compound; space group; case; functional; remark; mean atomic volume [Å³ per atom]
MgCoNiIn; F-43m; -; OFR2; doubtful; 14.1
CaBaSTe; P21/m; -; DFT (r2SCAN); -; 32.6
TiTaSi; P4/nbm; 2:2 superlattice; r²SCAN+SOC; -; 15.7
Ba2KCsSb2; P-3m1; 1:1 superlattice; DFT (PBEsol); -; 38.8